{"compound": "HF2⁻ attack on a SiH3-SnH3 cluster representing SiGeSn with Si–Sn bond rupture in aqueous medium", "system": "associative pathway, 3 additional explicit waters, etchant concentration 1 mol/L", "method": "r²SCAN-D4/SMD//B3LYP-D4", "remark": "this method missed its lab check", "reactant-complex free energy at 25 °C, referenced to the free reactants [kJ/mol]": 29.0, "Gibbs free energy change at 25 °C from the separated reactants to transition state 1 (Si-F bond-forming step) [kJ/mol]": 55.3, "Gibbs free energy at 25 °C of adduct intermediate Int1 referenced to the infinitely separated reactants [kJ/mol]": 35.8, "Gibbs free energy change at 25 °C from the separated reactants to the second intermediate, with the bond broken and a new group bonded to the central atom [kJ/mol]": 25.6, "relative Gibbs energy of IM3 at 25 °C (bond broken, new group bound to the center, separated reactants = 0) [kJ/mol]": 26.6, "G(TS4) − G(separated reactants) for H transfer at 25 °C [kJ/mol]": 34.0}
{"compound": "H3PO4 attack on Si(OH)3-CH2SiH3 (a cluster representing SiC or SiCO) in water leading to Si–C cleavage", "system": "3 additional explicit water molecules, 1 M etchant, dissociative pathway", "method": "LC-ωPBE-D3(BJ)/SMD//B3LYP-D4", "remark": "this method missed its lab check", "reactant-complex free energy at 25 °C, referenced to the free reactants [kJ/mol]": 26.2, "IM1 Gibbs energy minus the sum of the isolated reactant Gibbs energies (bond unbroken, T = 25 °C) [kJ/mol]": 148.3, "free energy of INT2 (bond broken, no replacement group bound) with respect to the isolated reactants at 25 °C [kJ/mol]": 132.3, "Gibbs energy of the third intermediate relative to the separated reactants (with the bond broken and nothing in its place, 25 °C) [kJ/mol]": 129.6, "Gibbs free energy of TS4 (Si–O bond formation) relative to the separated reactants at 25 °C [kJ/mol]": 139.8, "Gibbs free energy change from the separated reactants to the product complex at 25 °C [kJ/mol]": -57.2}